Simulation summary

## perovskite InBiO3 (010) surface [Pna2_1], 11.3 Å slab
HSE06 results
specific surface energy: 0.85 J/m²

## Ni3Pd (110) surface [P4/mmm], 7.3 Å slab
r2SCAN results
remark: doubtful: it includes the strain energy of another functional's geometry
specific surface energy: 2.05 J/m²

## NiPtTa4 [P4/mcc]
BEEF-vdW results
density of states N(E) averaged over approximately EF ± 0.4 eV: 0.904 states/eV per atom

## Sr2P (11-20) surface [R-3m], 11.1 Å slab
HSE06 results
remark: doubtful: it includes the strain energy of another functional's geometry
specific surface energy: 0.58 J/m²

## Ta2PtS6 [C2/m], selenium at the sulfur position (site 2 of 3), 1 of 18 replaced
r2SCAN results
remark: doubtful: it includes the strain energy of another functional's geometry
substitution energy E_sub: 0.36 eV

## zinc blende ZnS, platinum at the zinc position, 1 of 16 replaced
r2SCAN+D3(BJ)-ATM results
substitution energy E_sub: 3.45 eV

## Fr4RbBr5 [Immm], (100) surface, 10.2 Å film
r2SCAN results
E_vac − E_CBM: 1.33 eV

## La6As2P3Se [P-1], neutral hydrogen interstitial, vs. pure elements, 36 atoms/cell
optB88-vdW results
remark: doubtful: it includes the strain energy of another functional's geometry
formation energy E_f: 0.35 eV

## Na2PtS2 [Cmc21], Te substituting for S (7-fold site), 1 in 12
r2SCAN-L results
remark: doubtful: it includes the strain energy of another functional's geometry
substitution energy E_sub: 0.90 eV

## Ga2Zn2CaBa [P-3m1]
r2SCAN results
cell parameter a: 4.578 Å
length of lattice vector c: 8.009 Å

## InAgCa2 (110) surface [Pmma], 9.1 Å slab
PBEsol results
WF: 3.14 eV

## La2AsSe [P4/mmm], phosphorus at the selenium position, 1 of 8 replaced
PBEsol results
density of states N(E) averaged over approximately EF ± 0.4 eV: 0.363 states/eV per atom

## IrAl3 [P63/mmc], (0001) surface, 11.6 Å film
LDA results
specific surface energy: 1.62 J/m²

## Zr2ScMg [Pmm2]
MVS results
density of states N(E) averaged over approximately EF ± 0.4 eV: 0.908 states/eV per atom

## PtRh2 (100) surface [Pnma], 5.4 Å slab
PET-OMat-S (machine-learned potential) results
specific surface energy: 2.32 J/m²

## Ti2CoSe4 (110) surface [C2/m], 10.0 Å slab
r2SCAN results
remark: doubtful
specific surface energy: 0.62 J/m²